DFT results

- o-ZrO2:Ge (Pca2₁, 12.5% of cations) with the dopants filling successive neighbouring cation planes stacked along [100], free of stress, Zr28Ge4O64 per cell, coherent 180° polarization switching through the tetragonal (t) phase: PBEsol (remark: not checked against measurements) polarization switching barrier 40.9 meV per formula unit, reaction energy of polarization switching, E_final − E_initial, without dopant rearrangement 1.9 meV per formula unit, half of the polarisation reversal 2P_s along the c-axis 38.4 μC cm⁻²
- Al-terminated Al3Ti(110) with an adsorbed B atom: RPBE//rev-vdW-DF2 (remark: the same calculation in rev-vdW-DF2 missed its lab check; the surface itself rearranges) formation energy (reference species: BH3(g), H2(g)) 0.53 eV
- GaP (gallium phosphide) in No. 186, IDB*-type inversion domain boundary on the (10-10) plane, with a periodicity of 30 Å: HSE06 on r2SCAN geometries (remark: not checked against measurements; a shift away from the gap comes only from the repetition) calculated bandgap narrowing -0.004 eV, ΔEv relative to the perfect crystal -0.013 eV, conduction band minimum relative to that of the pristine bulk -0.009 eV
- O at the coincidence interface of Ru(0001) with β-Si3N4(0001), one solute atom per 1.58 nm², matched at 25:3 surface cells, rotated by 30°, Si3N4 strained by 2.6% and 2.6%: PBEsol (remark: the same calculation in r2SCAN missed its lab check; an idealized interface, with no sites tried inside the Si3N4; includes a transfer of charge that parted faces wouldn't have) Rice-Wang strengthening energy per solute atom (positive = strengthening, negative = embrittling), solute remaining on the Si3N4 surface 0.76 eV
- a-Ga-Zn-O (cation ratio Ga:Zn = 1:5), Zn atom (bonded to 3 O and 1 H; to 4 O without the defect; 1.77 Å from the defect) at an O vacancy holding two H (charge 0; as two H on metals; the missing O was bonded to 2 Ga and 1 Zn; nearest metals Ga at 1.7 Å, Zn at 1.9 Å, Ga at 2.9 Å, Zn at 3.4 Å and Zn at 3.6 Å): LAK on r2SCAN geometries (remark: such values missed their lab check; a learned potential made the glass; includes a lasting rearrangement of the glass) ⁶⁷Zn quadrupolar coupling constant C_Q 24.7 MHz
- rocksalt zirconium nitride: PBEsol (remark: not checked against measurements) SF, summed over both spins 46.4 Å⁻², vF (Fermi-surface average) 10.7 ×10⁵ m/s, density of states at the Fermi level 0.325 states/(eV atom)
- α-quartz SiO2 in P3221, B on Si's site next to C on O's site, charge +1, C1 symmetry, atom: the defect's C, with 1 O, 1 B and 1 Si as neighbours: r2SCAN ωE (stiffest axis, all other atoms clamped) 1156 cm⁻¹, Einstein-oscillator wavenumber ν̃_E for one atom vibrating along its second-stiffest axis in an otherwise rigid lattice 850 cm⁻¹, lowest vibrational wavenumber from the single-atom partial Hessian (all other atoms frozen) 587 cm⁻¹
- a free-standing (111) film of 5 cation layers cut from monoclinic (P21/c) HfO2, with 1 × (3 O replaced by 2 N) on each face per 49 Å² cell: r2SCAN+rVV10 (remark: not checked against measurements) cation interlayer relaxation Δd_1,2 vs. bulk (counted from the surface inward, top and bottom averaged) -2.6 %, cation interlayer relaxation Δd_2,3 vs. bulk (counted from the surface inward, top and bottom averaged) 0.1 %
- RuAl (ruthenium aluminide) in No. 221, manganese on an aluminum site at an antiphase domain boundary lying on (110), 1/2[1-11] translation, with the structure then moved off ideal parallel to the fault plane: r2SCAN (remark: not checked against measurements) E_seg at the site nearest the fault plane, negative for binding 0.001 eV
- amorphous InGaZnO4 of low density (5.53 g/cm³), Zn atom (neighbours O at 1.94, 1.94 and 2.09 Å; H at 1.62 Å; nearest metal Zn at 2.85 Å; 1.62 Å from the defect) at interstitial H (charge -1; as H on metal; nearest metals Zn at 1.6 Å, Zn at 1.7 Å, In at 3.2 Å, In at 3.4 Å and Zn at 3.4 Å): r2SCAN ΔSCF (remark: not checked against measurements; a learned potential made the glass; usually not the lowest form at this charge; without the cell's charged background, about 0.2 eV higher per unit of positive charge) Zn 2p core-level binding energy shift relative to the Zn average in the defect-free film 0.19 eV
- amorphous 1:3:2 indium-gallium-zinc oxide, O atom (bonded to 3 Zn; to 1 Ga and 3 Zn without the defect; 2.33 Å from the defect) at an O vacancy (charge +2; the missing O was bonded to 1 Ga and 2 Zn; nearest metals Zn at 2.4 Å, Zn at 2.6 Å, Ga at 2.8 Å, Ga at 3.4 Å and Ga at 3.4 Å): r2SCAN (remark: not checked against measurements; a learned potential made the glass; without the cell's charged background, about 0.2 eV higher per unit of positive charge; with the core hole its sign may differ) O 1s BE shift (initial state only) vs. mean O BE of the defect-free film -0.53 eV, initial-state ΔBE(O 1s) vs. the same atom without the defect -0.11 eV
- isolated neutral In–Xe diatomic system, lowest-energy state found, classical scattering from the repulsive branch, as a function of c.m. collision energy: scalar-relativistic Hartree-Fock (remark: not checked against measurements) σm at 100 eV 5.97 Å², σm at 300 eV 3.75 Å², σm at 1000 eV 2.13 Å², σm at 3000 eV 1.13 Å²
- isolated neutral Be–Sr diatomic system, ΔE = E_pair − ΣE_atom, lowest electronic state identified: scalar-relativistic r2SCAN (remark: not checked against measurements) interaction potential at an internuclear distance of 0.8 Å 94.64 eV, interaction potential at an internuclear distance of 0.9 Å 63.29 eV, interaction potential at an internuclear distance of 1 Å 42.40 eV, interaction potential at an internuclear distance of 1.1 Å 28.57 eV, interaction potential at an internuclear distance of 1.2 Å 19.54 eV, interaction potential at an internuclear distance of 1.3 Å 13.67 eV
- Si-Br bond cleavage in Si(SiH3)3-Br (cluster model of halogen-etched Si) by aqueous OH⁻, explicit solvation by 3 extra waters, 1 molar etchant, direct channel, not via an adduct: LC-ωPBE-D3(BJ)/SMD//B3LYP-D4 (remark: this method missed its lab check; the change with temperature is unreliable; rough, as its top isn't a saddle) log10 of the per-bond transition state theory rate in s⁻¹ at 80 °C in 1 M etchant 4.7
- bare Ru(0001) surface, C atom (in C9H15Pt; bonded to 2 H and C, and to Ru of the surface) of the adsorbed product of the step Pt(MeCp)Me3 → C9H15Pt* + H* (Pt(MeCp)Me3 dissociates at a C-H bond of the ring's methyl), adsorbate coverage of 0.99 per nm²: PBEsol ΔSCF on r2SCAN+rVV10 geometries (remark: its lab check passed, but had no case like this; the product may have lower forms) C 1s core-level binding energy relative to EF (calibrated against one experimental peak) 283.78 eV
- WO2/t-WSi2(112) (Si-terminated): detailed balance with unit sticking on RPBE//rev-vdW-DF2 (remark: the same calculation in rev-vdW-DF2 missed its lab check on binding energies; the surface itself rearranges) log10 of the desorption rate constant in s⁻¹ at 200 °C -33.3, log10 of the desorption rate constant in s⁻¹ at 300 °C -24.4, log10 of the desorption rate constant in s⁻¹ at 400 °C -18.2
- β-Si3N4(0001) terminated with 6.0 OH nm⁻² and 6.0 NH nm⁻², ordered monolayer of the silanetriol C6H8O3Si (O-H* + R-Si(OH)3 → O-Si(OH)2R* + H2O, R = phenyl): r2SCAN+rVV10 on rev-vdW-DF2 geometries (remark: this kind of calculation missed its lab check; the silanes aren't cross-linked) energetically most favourable coverage on a per-molecule basis, of 2 and 4 2.00 molecules/nm²
- polar orthorhombic (Pca21) HfO2 with Gd on 6.25% of the cation sites and compensating vacancies on 1.56% of the O sites, (111) film at -1% biaxial strain, one quasi-random Hf30Gd2O63 cell, single domain, axis 1 the long one and 3 along the polarization as counted from fluorite: r2SCAN (remark: not checked against measurements) elastic modulus C11 390 GPa, elastic modulus C22 400 GPa, elastic modulus C33 398 GPa, elastic modulus C23 134 GPa, elastic modulus C13 123 GPa, elastic modulus C12 157 GPa
- isolated neutral Os–Os atom pair, ΔE = E_pair − ΣE_atom, lowest electronic state identified: scalar-relativistic r2SCAN (remark: not checked against measurements) interaction potential at an internuclear distance of 0.45 Å 7594.0 eV, interaction potential at an internuclear distance of 0.5 Å 5332.1 eV, interaction potential at an internuclear distance of 0.6 Å 2694.1 eV, interaction potential at an internuclear distance of 0.7 Å 1470.9 eV, interaction potential at an internuclear distance of 0.8 Å 837.7 eV, interaction potential at an internuclear distance of 0.9 Å 489.4 eV
- gas-phase AsO2Br fragmenting into AsOBr and atomic oxygen: B2GP-PLYP-D3(BJ)//ωB97X-D3(BJ) (remark: not checked against measurements) BDE at 0 K 2.83 eV
- a free-standing (101) film of 6 cation layers cut from tetragonal (P42/nmc) HfO2, indexed on a 3.6 × 3.6 × 5.2 Å cell, bare, doped with 2 Dy for Hf and 1 O vacancy per 45 Å² cell, dopants in the second cation layer: r2SCAN+rVV10 (remark: not checked against measurements; the doped film is only metastable) ECN_av(Dy) 7.6, avg. bond length (Dy) 2.317 angstrom, average atoms-in-molecules (AIM) charge on dysprosium 2.13 e, minimum Dy–Dy separation 3.59 angstrom, nearest oxygen vacancy–dysprosium distance 4.02 angstrom, average change in bond vectors far from the dopants 0.03 angstrom
- Si dangling bond (backed by two Si and one O) near the interface of SiO2 on Si(001) (model 3), 0.7 Å into the Si from interface 2, total charge 0, reaction: Si• + HF → Si-F + H: r2SCAN (remark: one path at one site in one model; the released atom ends up bonded, not free; not checked against measurements) reaction energy -0.92 eV
- pristine W(110), reaction MoOF4 → MoF4* + O* at a full inhibitor layer of acetylacetone (enol) (bound by Hacac → C5H7O2* + ½ H2; 2.7 per nm²), in-plane cell area 1.48 nm²: r2SCAN+rVV10 (remark: not checked against measurements) reaction energy before product desorption, relative to the separated reactants -1.66 eV
- gas-phase ion-pair formation e⁻ + SnMe2Br2 → SnMeBr2⁻ + CH3⁺ + e⁻: r2SCAN-D4//ωB97X-D3(BJ) (remark: not checked against measurements) thermochemical reaction threshold ΔE(0 K) 9.64 eV